Calculated properties

amorphous InGaZnO4 cooled from the melt at 270 K/ps, O atom (bonded to 1 In, 1 Ga and 2 Zn; 3.89 Å from the defect) at interstitial H (charge +1; as a hydroxyl; nearest metals Zn at 2.3 Å, In at 2.5 Å, Zn at 2.8 Å, In at 2.9 Å and Zn at 3.1 Å)
functional: LAK on r2SCAN geometries
remark: such values missed their lab check; a learned potential made the glass; the sign means little, as η is near 1
NQCC C_Q for ¹⁷O: -2.07 MHz

W(110) + 7.1 F/nm² (adsorbed on the bare surface), 0.85 nm² surface cell
functional: RPBE//r2SCAN+rVV10
remark: r2SCAN+rVV10 missed its lab check on level shifts
Φ: 4.94 eV
work-function difference, modified minus unmodified surface: 0.30 eV